First-principles data

Crystal; Case; Functional; Remark; Result
ring opening of adsorbed cyclo[CCCH(O)CHCH] to CCHCHCH(C)O* on Ru(10-11); -; rev-vdW-DF2; "the saddle has no imaginary mode on a rigid slab; DFT didn't follow the whole path"; "C-C distance in the transition state (breaking bond) 2.00 Å; net Bader charge on the adsorbate in the transition state -1.22 e; zero-point correction to the forward barrier -0.08 eV"
splitting of CHCCHCHCCHO* into co-products CHCCHCHC* and HCO* on the (110) face of tungsten; -; rev-vdW-DF2; -; "C-C distance in the transition state (breaking bond) 2.00 Å; magnitude of the transition state's imaginary frequency (rigid slab) 382 cm-1; net Bader charge on the adsorbate in the transition state -2.81 e; zero-point correction to the forward barrier -0.07 eV"
CHCHC* dissociation into CHC* and CH* on I-precovered Rh(111) (4.0 I/nm²); 1.01 nm² surface supercell; rev-vdW-DF2; -; "C-C distance in the transition state (breaking bond) 2.04 Å; magnitude of the transition state's imaginary frequency (rigid slab) 430 cm-1; net Bader charge on the adsorbate in the transition state -0.59 e; zero-point correction to the forward barrier -0.11 eV"
reaction ring-C6* → chain-C6* on Al/Ir-terminated IrAl(110); chain-C6: a chain of bare carbon atoms, ring-C6: a ring of bare carbon atoms; rev-vdW-DF2; -; "C-C distance in the transition state (breaking bond) 2.07 Å; magnitude of the transition state's imaginary frequency (rigid slab) 392 cm-1; net Bader charge on the adsorbate in the transition state -2.52 e; zero-point correction to the forward barrier -0.04 eV"
ring opening of adsorbed cyclo[C(CC)CHCHCHCH] to CHCHCHCHCCC* on Mo(110); -; rev-vdW-DF2; -; "C-C distance in the transition state (breaking bond) 2.00 Å; magnitude of the transition state's imaginary frequency (rigid slab) 450 cm-1; net Bader charge on the adsorbate in the transition state -2.25 e; zero-point correction to the forward barrier -0.09 eV"
splitting of CH2C(O)CHCCHC* into co-products CCHCCHCO* and CH2* on the (111) face of iridium; -; rev-vdW-DF2; -; "C-C distance in the transition state (breaking bond) 1.81 Å; magnitude of the transition state's imaginary frequency (rigid slab) 406 cm-1; net Bader charge on the adsorbate in the transition state -0.82 e; zero-point correction to the forward barrier -0.09 eV"
*CCCCC → *CCC + *C2 on the Si-terminated (10-12) facet of NbSi2; -; rev-vdW-DF2; the surface itself rearranges; "C-C distance in the transition state (breaking bond) 1.85 Å; magnitude of the transition state's imaginary frequency (rigid slab) 414 cm-1; net Bader charge on the adsorbate in the transition state -4.01 e; zero-point correction to the forward barrier -0.09 eV"
the reaction C2H5* → CH3* + CH2* on Co(0001); -; rev-vdW-DF2; -; "C-C distance in the transition state (breaking bond) 2.05 Å; magnitude of the transition state's imaginary frequency (rigid slab) 464 cm-1; net Bader charge on the adsorbate in the transition state -0.47 e; zero-point correction to the forward barrier -0.10 eV"